{"formula": "rhombohedral K2RuCl3Br3", "sg": "R3m, #160", "case": "+3% biaxial strain in the (0001) plane", "xc": "PET-OMat-S (machine-learned potential)", "energy relative to the unstrained cell [meV/atom]": 3.136, "mean in-plane stress, positive in tension [GPa]": 0.496}
{"formula": "orthorhombic LaSO", "sg": "Cmce, #64", "case": "-0.75% uniaxial strain along [100]", "xc": "DFT-PBEsol", "energy relative to the unstrained cell [meV/atom]": 0.375, "uniaxial stress, positive in tension [GPa]": -0.845}
{"formula": "chalcopyrite AgGaS2", "case": "-1% biaxial strain in the (001) plane", "xc": "PET-OMAD-S (machine-learned potential)", "energy relative to the unstrained cell [meV/atom]": 0.854, "mean in-plane stress, positive in tension [GPa]": -0.677}
{"formula": "tetragonal Pb2AlNbO6", "sg": "P4/mmm, #123", "case": "+1% uniaxial strain along [110]", "xc": "PET-MAD-S 1.6 (machine-learned potential)", "energy relative to the unstrained cell [meV/atom]": 0.966, "uniaxial stress, positive in tension [GPa]": 2.540}
{"formula": "rhombohedral NaLiTaNbO6", "sg": "R3, #146", "case": "+1% uniaxial strain along [1-100], other dimensions held", "xc": "DFT-PBE", "energy relative to the unstrained cell [meV/atom]": 0.488, "uniaxial stress, positive in tension [GPa]": 1.765}
{"formula": "orthorhombic TiMo6", "sg": "Fmmm, #69", "case": "-0.8% biaxial strain in the (010) plane", "xc": "SevenNet-l3i5 (machine-learned potential)", "energy relative to the unstrained cell [meV/atom]": 1.351, "mean in-plane stress, positive in tension [GPa]": -1.733}
{"formula": "trigonal SiGe", "sg": "P3m1, #156", "case": "+3.6% uniaxial strain along [11-20]", "xc": "SCAN", "energy relative to the unstrained cell [meV/atom]": 13.05, "uniaxial stress, positive in tension [GPa]": 5.384}
{"formula": "ScHf2TaO8", "sg": "I-4", "case": "+2% biaxial strain in the (001) plane", "xc": "PET-OMat-S (machine-learned potential)", "energy relative to the unstrained cell [meV/atom]": 11.94, "mean in-plane stress, positive in tension [GPa]": 8.255}
{"formula": "monoclinic PtPdNi2Si4", "sg": "Pm, #6", "case": "-2.4% biaxial strain in the (010) plane", "xc": "PET-OMat-S (machine-learned potential)", "energy relative to the unstrained cell [meV/atom]": 7.695, "mean in-plane stress, positive in tension [GPa]": -3.742}
{"formula": "cubic MoCo2Al", "sg": "Fm-3m, #225", "case": "-1.5% uniaxial strain along [001]", "xc": "EAM (force field)", "energy relative to the unstrained cell [meV/atom]": 0.365, "uniaxial stress, positive in tension [GPa]": -0.607}
{"formula": "InN", "case": "+1% biaxial strain in the (0001) plane", "xc": "DFT-PBE", "energy relative to the unstrained cell [meV/atom]": 2.100, "mean in-plane stress, positive in tension [GPa]": 2.312}
{"formula": "Sb2SSeTe", "sg": "R3m", "case": "+1.5% biaxial strain in the (0001) plane, other dimensions held", "xc": "PET-MAD-S 1.6+D3(BJ) (machine-learned potential)", "energy relative to the unstrained cell [meV/atom]": 3.824, "mean in-plane stress, positive in tension [GPa]": 1.429}
{"formula": "HfZrTi2N4", "sg": "Pmmm", "case": "+1.6% biaxial strain in the (010) plane", "xc": "DFT-PBE", "remark": "doubtful", "energy relative to the unstrained cell [meV/atom]": 9.263}
{"formula": "trigonal InGaN2", "sg": "P3m1, #156", "case": "-4.5% uniaxial strain along [1-100], other dimensions held", "xc": "DFT-PBE", "energy relative to the unstrained cell [meV/atom]": 21.54, "uniaxial stress, positive in tension [GPa]": -11.15}
{"formula": "Hf2CN", "sg": "Pm", "case": "+1.2% shear strain between [001] and [100]", "xc": "CHGNet 0.3.0 (machine-learned potential)", "energy relative to the unstrained cell [meV/atom]": 0.371, "shear stress [GPa]": 0.840}
{"formula": "rhombohedral ScIn2GaO6", "sg": "R3, #146", "case": "+3% biaxial strain in the (10-10) plane", "xc": "SevenNet-l3i5 (machine-learned potential)", "energy relative to the unstrained cell [meV/atom]": 16.00, "mean in-plane stress, positive in tension [GPa]": 6.893}
{"formula": "trigonal Mo2SSeTe2", "sg": "P3m1, #156", "case": "+1.5% biaxial strain in the (0001) plane", "xc": "SevenNet-0+D3(BJ) (machine-learned potential)", "energy relative to the unstrained cell [meV/atom]": 5.720, "mean in-plane stress, positive in tension [GPa]": 2.799}
{"formula": "trigonal TlIn2P3", "sg": "P3m1, #156", "case": "+4.5% uniaxial strain along [1-100]", "xc": "SevenNet-l3i5 (machine-learned potential)", "energy relative to the unstrained cell [meV/atom]": 12.80, "uniaxial stress, positive in tension [GPa]": 3.378}
{"formula": "trigonal ZnSiN2", "sg": "P3m1, #156", "case": "+1.6% uniaxial strain along [1-100], other dimensions held", "xc": "DFT-PBEsol", "energy relative to the unstrained cell [meV/atom]": 2.497, "uniaxial stress, positive in tension [GPa]": 4.936}
{"formula": "Ir2CoAl3", "sg": "C2/m", "case": "+1.2% uniaxial strain along [010]", "xc": "SevenNet-0 (machine-learned potential)", "energy relative to the unstrained cell [meV/atom]": 0.432, "uniaxial stress, positive in tension [GPa]": 0.962}
{"formula": "orthorhombic Hf3Zr2N5", "sg": "Immm, #71", "case": "+2% biaxial strain in the (100) plane", "xc": "PET-OMAD-S (machine-learned potential)", "energy relative to the unstrained cell [meV/atom]": 13.07, "mean in-plane stress, positive in tension [GPa]": 8.824}
{"formula": "TaWC2", "sg": "P4/mmm", "case": "+1.5% biaxial strain in the (001) plane", "xc": "PET-OMAD-S (machine-learned potential)", "energy relative to the unstrained cell [meV/atom]": 10.55, "mean in-plane stress, positive in tension [GPa]": 10.33}
{"formula": "tetragonal CaTiO3", "sg": "I4/mcm", "case": "+2% biaxial strain in the (001) plane", "xc": "PET-MAD-S 1.6 (machine-learned potential)", "energy relative to the unstrained cell [meV/atom]": 8.638, "mean in-plane stress, positive in tension [GPa]": 6.033}
{"formula": "trigonal NbWAl10", "sg": "P312, #149", "case": "+2% biaxial strain in the (0001) plane", "xc": "MACE-MPA-0 (machine-learned potential)", "energy relative to the unstrained cell [meV/atom]": 9.879, "mean in-plane stress, positive in tension [GPa]": 4.878}